Simulation summary

Al5AsSb4 in R3m, +3% uniaxial strain along [1-100], other dimensions held by LDA => strain energy Es 7.663 meV/atom, σ (uniaxial, tension positive) 2.979 GPa